compound & space group & system & method & remark & result \\
\hline
cubic SrTiO$_{3}$ & No. 221 & Ru$_{\mathrm{Ti}}$ & DD-RSH-CAM & not converged with the cell's size; less sure for a partly filled d or f shell; a charge may not be stable & transition level above valence band (+4/+3) 0.19 eV; transition level below conduction band (+4/+3) 4.08 eV \\
a-InGaZnO$_{4}$ (low density, 5.24 g/cc) & - & O atom (bonded to 2 Ga and 1 Zn; 2.83 Å from the defect) at an O vacancy holding one H (charge +1; as H on metal; the missing O was bonded to 1 Ga and 2 Zn; nearest metals Ga at 1.9 Å, Zn at 2.1 Å, Zn at 2.2 Å, Zn at 3.0 Å and Ga at 3.0 Å) & r2SCAN & not checked against measurements; a learned potential made the glass; includes a lasting rearrangement of the glass; without the cell's charged background, about 0.2 eV higher per unit of positive charge; with the core hole its sign may differ & initial-state O 1s binding-energy shift (relative to its element's mean in the defect-free film) 0.50 eV; initial-state O 1s binding-energy shift (relative to the same atom without the defect) 0.17 eV \\
corundum (Al$_{2}$O$_{3}$) & - & F$_{\mathrm{O}}$-V$_{\mathrm{Al}}$, charge state -2 & r2SCAN & such values missed their lab check & initial-state O 1s binding-energy shift from the perfect crystal (mean over 2 atoms 4.4 Å from the defect's centre) -1.89 eV; initial-state O 1s binding-energy shift from the perfect crystal (one atom 4.6 Å from the defect's centre) -1.89 eV \\
SiH2(NHtBu)2 adsorbed on hydroxylated monoclinic ZrO2(-111), with 4.5 bridging OH per nm² & - & adsorbed as the whole molecule, 0.75 per square nanometre & r2SCAN+rVV10 & a bond of the surface opens & deformation energy of the surface 1.04 eV; deformation energy of the adsorbate 1.94 eV; interaction energy of the deformed adsorbate and surface -4.83 eV; nonlocal dispersion term of the adsorption energy -0.85 eV \\
polar orthorhombic (Pca21) HfO$_{2}$ with Gd on 12.5% of the cation sites and compensating vacancies on 3.12% of the O sites & - & fully relaxed, single Hf$_{28}$Gd$_{4}$O$_{62}$ SQS & r2SCAN+rVV10 & not checked against measurements & mean optical permittivity 4.62 \\
H-terminated Si(100)-(2×1) (one H per dimer atom) & - & etch step (*Si)2(*SiH)SnF + HF(g) → (*Si)2SnF2 + *SiH2 (HF breaking the Sn-Si dimer bond; Sn in place of the reacting Si atom), computational cell spanning 1.18 nm² in the surface plane & r2SCAN+rVV10 & its k-points omit Γ, so the gap may be too wide & highest occupied level of the slab (before the step, relative to vacuum) -5.59 eV; lowest unoccupied level of the slab (before the step, relative to vacuum) -3.97 eV \\
a-TiO$_{2}$ with an OH site density of 4.1 sites/nm² & - & reaction Ru(tmm)(CO)3 → Ru(tmm)(CO)2* + CO (Ru(tmm)(CO)3 = tricarbonyl(trimethylenemethane)ruthenium) at a full inhibitor layer of acetylacetone (enol) (bound by Hacac + OH* → C5H7O2* + H2O; 2.0 per nm²), supercell area 1.46 nm², p$_{gas}$ = 10 Pa & transition-state theory on ωB97M-V//r2SCAN+rVV10 & not checked against measurements; an unconfirmed saddle; one patch of a glass that a learned potential made; with estimated vibrations & log10 of the net rate per site in s⁻¹, ignoring competing reactions (150 °C) -14.4; log10 of the net rate per site in s⁻¹, ignoring competing reactions (250 °C) -11.9; log10 of the net rate per site in s⁻¹, ignoring competing reactions (350 °C) -10.1 \\
triclinic ordered Hf$_{0.5}$Zr$_{0.5}$O$_{2}$ & No. 2 & As$_{\mathrm{Zr}}$, alloy with an ordered atomic arrangement & r2SCAN with HSE06 band edges & this method missed its lab check on levels & zero phonon line (electron capture at charge +1) 2.81 eV; relaxation energy (electron capture at charge +1) 1.91 eV; mean phonon energy (electron capture at charge +1) 50 meV; lower bound on the Huang Rhys factor (electron capture at charge +1) 37.9; classical barrier to nonradiative capture (electron capture at charge +1) 0.10 eV; emission width at 300 K (electron capture at charge +1) 0.84 eV \\
interstitial N at the Si-terminated CoSi$_{2}$(111)/Ru(0001) coincidence interface & - & one impurity atom per 0.86 nm², near-coincidence match of 7:13 surface cells, in-plane rotation 5.2°, misfit accommodated by straining the ruthenium 2% and 2% & PBEsol & the same calculation in r2SCAN missed its lab check; an idealized interface, with no sites tried inside the Ru; the conductor would break within itself first & Rice-Wang change in the work of separation per solute atom (negative if embrittling) (solute on the Ru fracture surface) -2.00 eV \\
orthorhombic HfAl & No. 63 & Hf$_{\mathrm{i}}$ & r2SCAN & not checked against measurements; its lowest form is Hf on Al's site plus Al interstitial & migration volume (along c) -1.6 Å³; Vineyard attempt frequency (along c) 10 THz; magnitude of the saddle's imaginary frequency (along c) 1.2 THz \\
amorphous MoO$_{3}$ with 4.1 OH/nm² (model of the native oxide on Mo) & - & reaction MoCl5 → MoCl4* + Cl*, cell footprint 1.46 nm² & rev-vdW-DF2//r2SCAN+rVV10 & r2SCAN+rVV10 missed its lab check on barriers; from a constrained structure, not a true saddle; one patch of a glass that a learned potential made & activation barrier (from the adsorbed state) 0.26 eV; transition-state energy (relative to the separated reactants) -0.75 eV \\
reaction Ru(acac)2(CO)2* → Ru(CH3C(O)CHC(CH2)O)(acac)(CO)2* + H* on Ru(0001) precovered with 12.6 Si per nm² & - & 1.59 nm² cell, acac: acetylacetonate & optB88-vdW//rev-vdW-DF2 & the same calculation in rev-vdW-DF2 missed its lab check on clean surfaces' barriers; the layer has a lower arrangement that the search missed; the barrier may be far too high, as the path may not begin at the reactant's lowest pose; the surface itself rearranges; the layer rearranges into a lower form than its reference; the search may have missed a lower arrangement of the layer; only an estimate, as no saddle converged; it binds differently on the clean surface & energy of the transition state less that on the clean surface, both relative to the gas 2.42 eV \\